- Mg₃Y₃PtCuZn (space group P3): WC density of states within about 0.4 eV of the Fermi level 0.786 states/eV per atom
- CoPtSi (space group F-43m): MS-B86bl density of states within about 0.4 eV of the Fermi level 0.470 states/eV per atom
- Ba₄Co₄Si₃Ge (space group I4mm): SOGGA density of states within about 0.4 eV of the Fermi level 0.751 states/eV per atom
- La₄Rh₃ intermetallic (space group I4̄3d), neutral La vacancy defect (VLa), 28-atom cell: r2SCAN density of states within about 0.4 eV of the Fermi level 0.615 states/eV per atom
- hexagonal Fe₃Sn, Zn dopant on a Fe site (ZnFe), 1 in 18: r2SCAN density of states within about 0.4 eV of the Fermi level 0.528 states/eV per atom, spin polarisation near the Fermi level -33.33 %, net spin moment of the cell 45.58 μB, largest spin moment on one atom 2.825 μB
- Zr2C (space group P-3m1), neutral Zr vacancy, 27-atom cell: TM density of states within about 0.4 eV of the Fermi level 0.813 states/eV per atom
- BaPdGe₂ (barium palladium germanide) (space group R3̄m), neutral Ge vacancy defect (VGe), 52-atom cell: r²SCAN+SOC density of states within about 0.4 eV of the Fermi level 0.339 states/eV per atom
- Hf6InN (space group R-3), neutral He interstitial, 32-atom cell: PBEsol density of states within about 0.4 eV of the Fermi level 0.784 states/eV per atom
- Ti3SiGe5 (space group C2): vdW-DF-cx density of states within about 0.4 eV of the Fermi level 0.452 states/eV per atom
- CaSc2In3 (space group P4/mmm), La substituting for Ca, 1 in 4: PBEsol density of states within about 0.4 eV of the Fermi level 0.688 states/eV per atom
- Sc2PAs (space group R-3m), neutral As vacancy, 28-atom cell: r²SCAN+D3(BJ) density of states within about 0.4 eV of the Fermi level 0.233 states/eV per atom
- Cr3Si-type V₃As: optB88-vdW density of states within about 0.4 eV of the Fermi level 0.829 states/eV per atom
- Ca₂LaYGa₄Si₂Ge₂ (space group C2/m): HISS density of states within about 0.4 eV of the Fermi level 0.287 states/eV per atom, energy of mixing from Ca2LaYGa4Si4 and Ca2LaYGa4Ge4 in the C2/m structure 4.154 meV/atom
- Ti2SiAsTe2, neutral Te vacancy in a sheet, 24-atom cell: HSE06 density of states within about 0.4 eV of the Fermi level 0.351 states/eV per atom
- MgOsO₄ (magnesium osmium oxide) (space group P2/c): vdW-DF2 density of states within about 0.4 eV of the Fermi level 0.598 states/eV per atom
- Cd₄SnSe₂Te₃ (space group C2): r2SCAN density of states within about 0.4 eV of the Fermi level 0.147 states/eV per atom
- Y₅Rh₂Ag intermetallic (space group Fmmm), Cu dopant on an Ag site (CuAg), 1 in 4: r2SCAN density of states within about 0.4 eV of the Fermi level 0.845 states/eV per atom
- Ba₂Mg₄Sn₃Ge (barium magnesium tin germanide) (space group P4̄m2), neutral Sn self-interstitial (Snᵢ), 30-atom cell: PBEsol density of states within about 0.4 eV of the Fermi level 0.240 states/eV per atom
- Nb3MnSe6 (space group P6322): PBEsol density of states within about 0.4 eV of the Fermi level 0.408 states/eV per atom, spin polarisation near the Fermi level 50.12 %, largest spin moment on one atom 3.711 μB
- Zr₆NiCl₁₅ (zirconium nickel chloride) (space group Im3̄m): r2SCAN density of states within about 0.4 eV of the Fermi level 0.357 states/eV per atom
- TiNbMoCo intermetallic (space group F4̄3m), neutral Nb-on-Co antisite (NbCo), 32-atom cell: PBEsol density of states within about 0.4 eV of the Fermi level 0.736 states/eV per atom, net spin moment of the cell 0.000 μB, largest spin moment on one atom 0.000 μB
- PdCu₅Zn₆ intermetallic (space group Cmmm): r²SCAN+D3(BJ) density of states within about 0.4 eV of the Fermi level 0.261 states/eV per atom
- Ti₂Ru₄PtAl₃ intermetallic (space group Cm), Zn dopant on an Al site (ZnAl) (next to 3 Al, 8 Ru and 3 Ti), 1 in 9: HSE06 density of states within about 0.4 eV of the Fermi level 0.301 states/eV per atom
- Hf₄TaC₅ (hafnium tantalum carbide) (space group R3̄m), neutral Ta-on-Hf antisite (TaHf) (site 1 of 2), 30-atom cell: OFR2 density of states within about 0.4 eV of the Fermi level 0.213 states/eV per atom